Computed values

Within r2SCAN+rVV10, a (100)-oriented surface of TiAl4 in C2/m (7.2 Å thick) is found to have a density of states N(E) averaged over approximately EF ± 0.2 eV of 0.665 states/eV per atom.
A (110)-oriented surface of Li2AuGa in F-43m (6.5 Å thick) was studied in LDA, where its density of states N(E) averaged over approximately EF ± 0.2 eV equals 0.417 states/eV per atom.
A (010)-oriented surface of ZrGeSi in Fdd2 (9.1 Å thick) was studied in optB88-vdW, where its vacuum work function equals 3.5 eV.
Within LDA, Sb2SeSI2 in Pmc21 is found to have a directional harmonic mean hole mass ⟨1/mh*⟩⁻¹ of 0.685 m_e.
A (110)-oriented surface of Hf3TiC2N2 in P4mm (4.5 Å thick) was studied in PBE, where its surface energy σ equals 1.6 J/m².
Within LDA, delta′-niobium nitride in P63/mmc is found to have a cell length a of 2.942 Å, a lattice parameter c of 5.475 Å, a D_calc of 8.652 g/cm3, a nearest-neighbor distance averaged over all atoms of 2.181 Å and a closest atom–atom distance of 2.181 Å. When NbN (P63/mmc) is measured, a = 2.968, c = 5.535 Å (δ', anti-NiAs type, nominal formula, NbNx). When NbN (phase not stated) is measured, the density is 8.26 g/cm³ (pycnometry).
A neutral oxygen interstitial in NbCoSn in I-4m2 (-1.5% biaxial strain in the (001) plane, 24-atom supercell) was studied in PBE, where its computed widest gap in the density of states around EF equals 0.206 eV and its computed gap between the highest occupied and lowest unoccupied levels equals 0.148 eV.
Within vdW-DF, a gold-for-nickel substitution in L12 PdNi3 (with 8.33% gold) is found to have a density of states N(E) averaged over approximately EF ± 0.4 eV of 1.503 states/eV per atom, a near-EF spin polarization of -67.30 %, a total magnetization of the cell of 8.491 Bohr magnetons and a maximum local spin moment of 0.718 Bohr magnetons.
A silicon-for-phosphorus substitution (site 3 of 3) in Ga3BP3Sb in Pmm2 (on 1 of 12 sublattice sites) was studied in LDA, where its cell length a equals 3.654 Å, its b-axis length equals 3.796 Å, its lattice parameter c equals 10.98 Å, its doped-site bond distance d_avg, averaged over the 4 nearest neighbours equals 2.238 Å and its relative variation of the volume per atom equals 0.063 %.
Within vdW-DF-C09, a neutral boron vacancy defect (8-fold site) in LaB4C2 in Amm2 (28-atom supercell, elemental reference states) (remark: doubtful: it includes the strain energy of another functional's geometry) is found to have a defect formation energy of 0.5 eV.
Within PBE, a (0001)-oriented surface of rhombohedral indium oxide (4.8 Å thick) is found to have an ionization potential (IP) of 5.6 eV. Experimentally, In2O3 (Ia-3) has an ionisation energy of 8.15 eV.
An arsenic-for-tellurium substitution (next to 3 Ga) in Ge2SbGaTe5 in P3m1 (with 5% arsenic) was studied in rev-vdW-DF2, where its density of states N(E) averaged over approximately EF ± 0.4 eV equals 0.337 states/eV per atom.
Within LDA, a neutral copper interstitial in Mg2TiGeO6 in R3 (simulation box of 40 atoms) (remark: doubtful) is found to have a total magnetization of the cell of 0.394 Bohr magnetons and a maximum local spin moment of 0.090 Bohr magnetons.
BiSc3Se2Te4 in Pm was studied in SevenNet-0 (machine-learned potential), where its G_Hill equals 5.81 GPa, its aggregate Young's modulus Y (VRH) equals 14.24 GPa and its maximum phonon frequency at Γ (simulation cell) equals 214.3 cm^-1.
Within MACE-MPA-0 (machine-learned potential), ThAlPt2 in Cmcm is found to have a volume per atom of 20 Å³ per atom.
A neutral zirconium vacancy defect (site 2 of 2) in HfZr2Ti3N6 in P1 (36-atom supercell, elemental reference states) was studied in optB88-vdW (remark: doubtful: it includes the strain energy of another functional's geometry), where its defect formation energy equals 2.6 eV.